First-principles data

Calculations on an extra La atom in amorphous SiBCN with 8% H (charge +1, Fermi level at mid-gap, mean over cells' lowest sites) with DD-PBE0 on r2SCAN geometries (remark: not checked against measurements; the glass is a bond-switching model; the guest binds to a flaw of the glass in some cells; the glass settled further in some cells) yield a solution energy (against a free La atom) of -7.34 eV.